Computed values

r²SCAN+rVV10 gives (NH4)2S (space group Fm-3m) an energy of formation of -0.38 eV per atom.
r2SCAN gives YZrP2 (space group P4/mmm) an energy of formation of -1.65 eV per atom.
r2SCAN gives Zr₆Rh₇Al₁₆ (space group Fm3̄m) an energy of formation of -0.90 eV per atom.
r²SCAN+rVV10 predicts that C₂₆H₃₂Cl₂N₄NiO₂ (space group P1̄) has an energy of formation of -0.21 eV per atom.